DFT results

At the r2SCAN+rVV10 level, Pt(MeCp)Me3 adsorbed on hydroxylated anatase TiO2(001), with 4.7 terminal OH per nm² (molecularly adsorbed at 0.78 per nm²) (remark: the real surface's reconstruction is left out) shows a shortest adsorbate-surface Pt(ads)···H(surf) contact (non-bonded) of 2.56 Å and a largest change in Pt–C bond distance upon adsorption of -0.024 Å.